Computed values

## marcasite FeS2 [Pnnm]
MACE-MPA-0 (machine-learned potential) results
lowest optical phonon frequency at Γ (imaginary shown as negative): 171.2 cm⁻¹

## Ca2CN2H2 [P-3m1, #164]
DFT (PBEsol) results
lowest optical phonon frequency at Γ (imaginary shown as negative): 95.47 cm⁻¹
mean high-frequency relative permittivity: 3.703
directionally averaged long-wavelength refractive index: 1.924
birefringence (ne − no): 0.332

## HfAu4Zn [C2/m]
r2SCAN meta-GGA results
lowest optical phonon frequency at Γ (imaginary shown as negative): 60.12 cm⁻¹

## BaAgCl6 [C2/m, #12]
PET-MAD-S 1.6 (machine-learned potential) results
lowest optical phonon frequency at Γ (imaginary shown as negative): 42.34 cm⁻¹

## IrNi5 [Cmmm, #65]
SevenNet-0 (machine-learned potential) results
lowest optical phonon frequency at Γ (imaginary shown as negative): 139.4 cm⁻¹

## Lu2AsSb [R-3m, #166]
SevenNet-l3i5 (machine-learned potential) results
lowest optical phonon frequency at Γ (imaginary shown as negative): 73.53 cm⁻¹

## TiPt2Al [Fm-3m]
PET-OMAD-S (machine-learned potential) results
lowest optical phonon frequency at Γ (imaginary shown as negative): -29.76 cm⁻¹

## BaCaAsH [P6_3mc, #186]
DFT (PBEsol) results
lowest optical phonon frequency at Γ (imaginary shown as negative): 55.00 cm⁻¹